{"compound": "Mo1 O9 Re2", "space_group": "Cmmm, #65", "system": "P dopant on an O site (P_O) (site 3 of 4), 1 of 18 replaced", "method": "WC", "D(E) averaged from about 0.4 eV below to about 0.4 eV above EF [states/eV per atom]": 0.384}
{"compound": "ordered In0.6Ga0.2Al0.2P0.4As0.6", "space_group": "Cm, #8", "method": "DFT-r2SCAN", "density [g/cc]": 4.852, "⟨dNN⟩ [Å]": 2.473, "a [Å]": 21.54, "lattice constant b [Å]": 4.124, "lattice constant c [Å]": 5.826, "conventional unit cell angle β [°]": 105.7}
{"compound": "AlSb", "system": "(11-20) film, about 11 Å thick", "method": "LAK", "EA [eV]": 3.66}
{"compound": "Ba2 O6 Sn1 Zr1", "space_group": "Fm-3m, #225", "system": "neutral Sn-on-Zr antisite (Sn_Zr), 40-atom supercell, elemental reference states", "method": "MACE-MPA-0+D3(BJ) (machine-learned potential)", "formation energy E_f [eV]": 5.45}
{"compound": "Ba3TiO5", "space_group": "I4/mcm", "system": "neutral Ba vacancy (10-fold site), 36-atom cell", "method": "DFT (LDA)", "calculated maximum bandgap in the neighbourhood of the Fermi energy [eV]": 3.343, "calculated electronic gap between occupied and empty levels [eV]": 0.000}
{"compound": "SrHBr", "space_group": "P4/nmm", "system": "(100) surface, 10.5 Å film", "method": "PBE+D3", "remark": "doubtful: it includes the strain energy of another functional's geometry", "E_surf [J m-2]": 0.61}
{"compound": "HfTiC2", "space_group": "P4/mmm", "method": "DFT (LDA)", "D(E) averaged from about 0.4 eV below to about 0.4 eV above EF [states/eV per atom]": 0.164}
{"compound": "MgAl2S4", "space_group": "Fd-3m", "system": "neutral Mg vacancy, 28-atom cell", "method": "DFT-r2SCAN", "mean outward displacement of first-shell atoms from the defect site [Å]": 0.067, "greatest distance moved by any host atom [Å]": 0.096}
{"compound": "graphite (C)", "space_group": "P63/mmc", "system": "neutral C vacancy (site 2 of 2), 48-atom cell", "method": "vdW-DF-C09", "remark": "doubtful", "total spin moment ms of the cell [μ_B]": 0.231, "maximum local spin moment [μ_B]": 0.080}
{"compound": "Au4 In6 Rb1", "space_group": "P-6m2, #187", "system": "neutral Au-on-In antisite (Au_In) (11-fold site), 33 atoms/cell", "method": "DFT-r2SCAN", "mean outward displacement of first-shell atoms from the defect site [Å]": -0.043, "greatest distance moved by any host atom [Å]": 0.128}
{"compound": "Bi1 Ge2 Sb1 Se1 Te4", "space_group": "Cm, #8", "method": "DFT-PBEsol", "remark": "doubtful: the cell and its end members may not have kept one structure", "mixing enthalpy with respect to Cm Ge2BiSbTe5 and Cm Ge2BiSbSe5 [meV/atom]": 0.851}
{"compound": "Gd1 Na1 S1 Se1", "space_group": "R3m, #160", "system": "(11-20) facet, 8.1 Å thick", "method": "DFT-PBEsol", "total magnetic moment per atom [μB per atom]": 1.75}
{"compound": "Mo2 Nb1 S8 W1", "space_group": "Pmm2, #25", "method": "PBE+D3(BJ)", "heat of formation [eV/atom]": -1.03}
{"compound": "face-centered cubic Pt", "system": "(001) facet, 17.6 Å thick", "method": "RPBE", "D(E) averaged from about 0.2 eV below to about 0.2 eV above EF [states/eV per atom]": 1.845}
{"compound": "B2 CoAl", "system": "(110) facet, 8.0 Å thick", "method": "DFT-r2SCAN", "D(E) averaged from about 0.2 eV below to about 0.2 eV above EF [states/eV per atom]": 0.605}
{"compound": "HfTi2CN2", "space_group": "I4mm", "method": "DFT-PBE", "density [g/cc]": 8.189, "⟨dNN⟩ [Å]": 2.120, "average distance between Ti and its 6 nearest neighbours [Å]": 2.192}